At the r2SCAN+SOC level, orthorhombic Sc6Ru3Pd2 [Immm] shows a density of states within about 0.4 eV of the Fermi energy of 0.486 states/eV per atom.